Simulation summary

crystal; symmetry; theory; result
β-tin tetraborate; -; DFT-PBEsol; volume per atom 8.5 Å3/atom
Al₂Ge₂O₇; C2/c; DFT (r2SCAN); "D_calc 4.10 g/cm^3; energy relative to competing phases 28 meV atom⁻¹; cohesive energy per atom 5.64 eV atom⁻¹"